reaction Rh(MeCp)(chd)* → Rh(cyclo[C(CH2)CHCHCHCH])(chd)* + H* on Rh(211) precovered with 7.3 CO per nm², 1.78 nm² cell, chd: 1,3-cyclohexadiene / harmonic transition-state theory on RPBE//rev-vdW-DF2 (remark: the barrier may be too high, as the path starts above the reactants' lowest state; may be too fast, as any rise to the separated fragments isn't counted) / log10 of the probability of reaction per impinging gas molecule at 300 °C, provided the layer does not block it -22.0
H abstraction from one dmpd ligand, Ru(dmpd)2* → Ru(CH3C(CH)CHC(CH2)CH3)(dmpd)* + H*, on CO-covered Ru(0001) (7.5 nm⁻²), 1.59 nm² cell, dmpd: 2,4-dimethylpentadienyl / harmonic transition-state theory on RPBE//rev-vdW-DF2 (remark: any barrier to entering the layer is left out; may be too fast, as any rise to the separated fragments isn't counted) / log10 of the probability of reaction per impinging gas molecule at 300 °C, provided the layer does not block it -36.4
the reaction Ni(iPr-amd)2* → Ni(CH3CH(CH3)NC(CH3)NC(CH3)CH3)(iPr-amd)* + H* on Al/Ni-terminated NiAl(110) precovered with 7.3 CH3 per nm², 1.64 nm² cell, iPr-amd: N,N'-diisopropylacetamidinate / harmonic transition-state theory on RPBE//rev-vdW-DF2 (remark: may be too fast, as any rise to the separated fragments isn't counted) / log10 of the probability of reaction per impinging gas molecule at 300 °C, provided the layer does not block it -29.4
HCHO* dissociation to CH2* + O* on Br/Mo(110) with 6.2 Br atoms/nm², lateral cell area: 1.12 nm² / harmonic transition-state theory on rev-vdW-DF2 (remark: this method missed its lab check on clean surfaces' barriers; any barrier to entering the layer is left out) / log10 of the probability of reaction per impinging gas molecule at 300 °C, provided the layer does not block it 0.0